Computed values

La6WO12 (R-3) | G0W0 with spin-orbit coupling | calculated band gap: 4.9 eV